activated complex in the gas-phase protolytic reaction between SiF4 and CH3C(O)OH that yields SiF3OC(CH3)(O) and HF, reaction path with spin multiplicity 1 by ωB97X-D3(BJ) => H-F distance (forming bond) 1.03 Å, H-F Mayer bond order (forming bond) 0.70
the transition state of the gas-phase protolysis RuF5 + (CH3)3CNH2 → Ru((CH3)3CNH)F4 + HF, quartet path by ωB97X-D3(BJ) => H-F distance (forming bond) 0.99 Å, H-F Mayer bond order (forming bond) 0.78
the reactant complex of the gas-phase protolysis RuOF4 + CH3OH → RuO(CH3O)F3 + HF, singlet by ωB97X-D3(BJ) => H-F distance (bond that the reaction forms) 2.23 Å, H-F Mayer bond order (bond that the reaction forms) 0.00
protonolysis reaction NbF5(g) + CH3SH(g) → Nb(CH3S)F4(g) + HF(g) by ωB97X-D3(BJ) => H-F distance (new bond in the second product) 0.93 Å, H-F Mayer bond order (new bond in the second product) 0.97
activated complex in the gas-phase protolytic reaction between SiF4 and CH3CH2OH that yields SiF3OCH2CH3 and HF, reaction path with spin multiplicity 1 by ωB97X-D3(BJ) => H-F distance (forming bond) 1.18 Å, H-F Mayer bond order (forming bond) 0.45
activated complex in the gas-phase protolytic reaction between TaF5 and CH3CH2OH that yields Ta(CH3CH2O)F4 and HF, reaction path with spin multiplicity 1 by ωB97X-D3(BJ) => H-F distance (forming bond) 1.05 Å, H-F Mayer bond order (forming bond) 0.65
the reactant complex of the gas-phase protolysis Ru(NH2)2F3 + NH3 → Ru(NH2)3F2 + HF, doublet by ωB97X-D3(BJ) => H-F distance (bond that the reaction forms) 2.13 Å, H-F Mayer bond order (bond that the reaction forms) 0.02